{"compound": "rearranged amorphous InGaZnO4 with OH, then modified by adding 1.7 HCl per nm²", "system": "recoil ejection of Cl from the surface, kick along the outward normal to the Cl atom, which has 1 Cl-Ga bond to the surface and is outermost, 1.16 nm² cell at 0 K", "method": "HSE06 on r2SCAN geometries", "remark": "not checked against measurements; a learned potential made the glass", "frozen-atom removal energy (to take neutral Cl far away with every atom frozen) [eV]": 4.60}
{"compound": "intermediate of the gas-phase ligand exchange MgCp2 + AlCl3 → MgCpCl + AlCpCl2", "system": "singlet, with both the old and the new bonds", "method": "PW6B95-D3(BJ)//ωB97X-D3(BJ)", "remark": "not checked against measurements", "enthalpy at 298 K relative to the separated reactants [kJ/mol]": -125.2}
{"compound": "hexagonal La2O3", "space_group": "P-3m1", "system": "Al on La's site next to N on O's site, charge 0, spin 1/2, on the O site with 6 La at a mean 2.73 Å, about Cs symmetry, nucleus: La with 6 O at 2.39 to 2.74 Å and 1 N at 2.43 Å, 2.43 Å from the atom with the most spin", "method": "DD-PBE0 on HSE06 geometries", "remark": "this charge is never the stable one", "net spin on the atom (in its Voronoi cell) [electrons]": 0.057}
{"compound": "amorphous indium gallium oxide with an atomic In:Ga ratio of 2:1", "system": "In atom (bonded to 5 O at 2.04 to 2.32 Å), defect-free, quenched sample 7", "method": "r²SCAN", "remark": "such values missed their lab check, which had only other elements; a learned potential made the glass", "quadrupole coupling C_Q of ¹¹⁵In [MHz]": 172, "field-gradient asymmetry η": 0.68}
{"compound": "CuCl on the Al/Cu-terminated (101) facet of the θ phase of CuAl2", "method": "detailed balance with unit sticking on RPBE//rev-vdW-DF2", "remark": "the same calculation in rev-vdW-DF2 missed its lab check on binding energies", "log10 of the desorption rate constant in s⁻¹ (200 °C)": -13.2, "log10 of the desorption rate constant in s⁻¹ (300 °C)": -8.1, "log10 of the desorption rate constant in s⁻¹ (400 °C)": -4.6}
{"compound": "baddeleyite-type HfO2", "system": "vacancy–Nb defect pair (Vac_Hf–Nb_Hf), in its lowest form at each charge", "method": "DD-r2SCAN", "remark": "not checked against measurements", "relaxation volume (charge -3, Fermi level at the valence band top) [Å³]": 6.0, "relaxation volume (charge -3, Fermi level at the conduction band bottom) [Å³]": 2.3, "slope of the formation energy with tensile biaxial strain in the (001) plane (charge -3, Fermi level at the valence band top) [meV/%]": -159, "slope of the formation energy with tensile strain under uniaxial stress along [100] (charge -3, Fermi level at the valence band top) [meV/%]": -163}
{"compound": "H-covered GaN(000-1)", "system": "neutral Ge atom on Ga's site, H on three top atoms in four, 1.05 nm² cell", "method": "HSE06-D3(BJ)//r2SCAN+rVV10", "remark": "r2SCAN+rVV10 missed its lab check; its electronic state is in doubt; the polar slab has an unscreened field", "segregation energy from the sixth atomic layer to the second atomic layer (negative if favourable) [eV]": -0.06, "segregation energy from the sixth atomic layer to the fourth atomic layer (negative if favourable) [eV]": -0.03}
{"compound": "substitutional Si–S vacancy complex, with Si at the Mo site, in freestanding monolayer 2H-MoS2", "method": "r2SCAN+rVV10", "remark": "not checked against measurements", "binding energy (positive if they attract) (between neutral defects) [eV]": 1.94}
{"compound": "hydroxylated α-Al2O3(0001) surface with 15.3 bridging OH groups per nm²", "system": "Cl atom (in Cl4Si2; bonded to Si) of the adsorbed product of the step O-H* + O-Si(SiCl3)Cl2* → (O)2Si(SiCl3)Cl* + HCl (earlier: Si2Cl6 binds at O-H and loses Cl as HCl; SiCl3 = trichlorosilyl), coverage 0.73 per nm²", "method": "r2SCAN ΔSCF on r2SCAN+rVV10 geometries", "remark": "not checked against measurements; the product may have lower forms", "core-level Cl 2p3/2 binding-energy shift (relative to Cl bonded to Si in gaseous Si2Cl6) [eV]": -2.89, "initial-state part of the Cl 2p3/2 shift (relative to Cl bonded to Si in gaseous Si2Cl6) [eV]": -1.99, "final-state (screening) part of the Cl 2p3/2 shift (relative to Cl bonded to Si in gaseous Si2Cl6) [eV]": -0.90}
{"compound": "SiO2 on GaN(1-100)", "system": "O atom (bonded to 3 Si at 1.79 to 1.85 Å; 4.3 Å from the defect's centre; 4.5 Å into the amorphous SiO2 from the interface) at an O vacancy (charge +2; 5.5 Å into the amorphous SiO2 from the interface) in a stack", "method": "HSE06 ΔSCF", "remark": "atoms' shifts narrowly missed their lab check; one small model of the interface", "core-level O 1s binding-energy shift (relative to the mean line inside the amorphous SiO2 without the defect) [eV]": 3.20}
{"compound": "initial complex formed between SiCl(CH3)(OH)2 and H2O in the gas phase before protolytic cleavage to SiCl(OH)3 and CH4", "system": "singlet", "method": "ωB97X-D3(BJ)", "H-C distance (bond that the reaction forms) [Å]": 4.60, "H-C Mayer bond order (bond that the reaction forms)": 0.00}
{"compound": "TeO2 with an amorphous structure", "system": "reaction Te-O + HF → Te-F + H-O of one molecule with one Te-O bond, at one 1.99 Å bond picked as typical, with the attacked Te bonded to 4 O, and the leaving O to 2 Te at an angle of 126° to the bond", "method": "PBE0-D3(BJ) on r2SCAN+rVV10 geometries", "remark": "the same calculation in r2SCAN+rVV10 missed its lab check on reaction energies; a learned potential made the glass; other bonds change too; the molecule splits at another bond first; the attacked bond doesn't fully break", "reaction energy (from the free gas and the empty glass, negative if favourable) [eV]": 0.49}
{"compound": "Rh interstitial in a-TiO2", "system": "charge +3, Fermi level at mid-gap, mean over cells' lowest sites", "method": "PBEsol on r2SCAN geometries", "remark": "not checked against measurements; a learned potential made the glass", "solution energy (against bulk Rh) [eV]": -0.16, "solution energy (against a free Rh atom) [eV]": -6.83}
{"compound": "reaction Pt(CH2)(CH3)(cod)* → Pt(CH3)(cod)* + CH2* on Pt(111)", "system": "cod: 1,5-cyclooctadiene", "method": "harmonic transition-state theory on rev-vdW-DF2", "remark": "this method missed its lab check on barriers", "log10 of the backward rate constant in s⁻¹ (300 °C, per site at unit coverages)": 6.1}
{"compound": "gallium vacancy in the vicinity of the interface between a pseudomorphic Al0.5Ga0.5N layer and GaN(0001)", "system": "6.2 Å into the GaN from interface 1, the Ga face, (0001), of GaN against Al0.5Ga0.5N, at a site bonded to 4 N, Fermi level at the VBM of GaN, against α-Ga", "method": "HISS", "remark": "one site in one model; a broken-symmetry spin state; a hybrid's energy for a metal is a doubtful reference; not checked against measurements", "formation energy (charge +1) [eV]": 6.70}
{"compound": "N-site dangling bond with two Si back-bonds occupied by Se instead of N, near the Si4O5N2/Si(001) interface", "system": "3.7 Å into the amorphous Si4O5N2 from interface 2", "method": "HSE06", "remark": "one site in one model; shallow levels aren't counted", "stable charge across the gap of Si [e]": 0.00}
{"compound": "orthorhombic TiSi2", "space_group": "Cmcm, orthorhombic", "system": "vacancy-mediated Mn diffusion, on Ti's site, paired with a vacancy of Ti, axes a < c < b", "method": "r²SCAN", "remark": "not checked against measurements; an upper bound; activation energies built on it missed their lab check", "migration barrier (along [100]) [eV]": 4.69, "upper bound on the migration barrier (within the (010) plane) [eV]": 5.08, "upper bound on the migration barrier (in all three dimensions) [eV]": 6.61, "top of the highest hop in which the guest moves (above the lowest guest-vacancy pair) [eV]": 3.30}
{"compound": "gas-phase dissociation Co(CO)2(NO)(thf) → Co(CO)2(thf) + NO", "system": "thf: tetrahydrofuran", "method": "ωB97M-V//ωB97X-D3(BJ)", "remark": "not checked against measurements; spin-contaminated", "bond dissociation energy at 0 K [eV]": 1.72}
{"compound": "OCHCC(O)O(ads) → CHCC(O)O(ads) + O(ads) on the Ir(100) surface", "method": "RPBE//rev-vdW-DF2", "remark": "the barrier may be too low, as DFT didn't follow the whole path", "activation barrier from the adsorbed reactant [eV]": 1.05}
{"compound": "α-cristobalite SiO2(101) with 4.9 single silanols per nm²", "system": "Ta atom (in C8H23N4Ta; bonded to 4 N, and to O of the surface) of the adsorbed product of the step O-Ta(NMe2)4* + H → O-Ta(NMe2)3(NMeCH2)* + H2 (earlier: Ta(NMe2)5 binds at O-H and loses NMe2 as HNMe2), coverage 0.61 per nm²", "method": "PBEsol ΔSCF on r2SCAN+rVV10 geometries", "remark": "its lab check passed, but had no case like this; its calibration, in a metal, may not carry over; the product may have lower forms; less sure for a transition metal in a compound", "core-level Ta 4f7/2 binding energy (from the vacuum level of the adsorbate-free surface, calibrated to one measured line) [eV]": 29.38}
{"compound": "trigonal Ni2Al3", "space_group": "P-3m1, trigonal", "system": "diffusion of interstitial I, at rest I takes a site of Al and pushes that atom out", "method": "PBEsol on rescaled r2SCAN geometries", "remark": "not checked against measurements; the lowest interstitial has a host atom off its site, which may take a high barrier to reach; in the undisturbed crystal it would dissolve less, bind to vacancies much more strongly and perhaps move faster; reaching this path from the most stable site may cost more", "migration barrier for diffusion along [001] (without zero-point energy) [eV]": 1.24, "migration barrier for diffusion along [001] (with zero-point energy from r2SCAN) [eV]": 1.23}
{"compound": "GaN", "system": "In–Cd defect pair (In_Ga–Cd_Ga), charge +1, spin 1, about C1 symmetry, nucleus: In with 4 N at 2.10 to 2.12 Å, part of the defect, 5.15 Å from the atom with the most spin", "method": "DD-PBE0 on HSE06 geometries", "remark": "the isotropic part lacks core polarization", "isotropic ¹¹⁵In hyperfine coupling a [MHz]": -75.8, "axial ¹¹⁵In hyperfine coupling b (A∥ = a + 2b) [MHz]": 2.51}
{"compound": "rhombohedral GeTe", "space_group": "R3m, rhombohedral", "system": "polar rhombohedral structure, in shear on (10-11) along [-12-10], other stresses relaxed", "method": "r²SCAN", "remark": "this method missed its lab check; the functionals may not fail in the same way; the crystal gives way abruptly", "ideal shear strength (first peak of the true stress) [GPa]": 2.04}
{"compound": "beta-Ga2O3", "space_group": "C2/m", "system": "Mg on Ga's site next to Zn on Ga's site, in its lowest form at each charge", "method": "r²SCAN", "remark": "the supercell may bias an open shell's anisotropy; not checked against measurements", "lowest principal value of the elastic dipole (positive if it expands the crystal) (charge -1, Fermi level at the valence band top) [eV]": 4.4, "middle principal value of the elastic dipole (positive if it expands the crystal) (charge -1, Fermi level at the valence band top) [eV]": 7.0, "highest principal value of the elastic dipole (positive if it expands the crystal) (charge -1, Fermi level at the valence band top) [eV]": 8.4}